DFT results

Compound  Space group  System  Theory  Longest B–neighbour distance in the first coordination sphere [Å]  out-of-plane strain normal to (100) [%]
Ca2Co2BSi  Immm  -1% biaxial strain in the (100) plane  DFT (r2SCAN)  1.801  0.833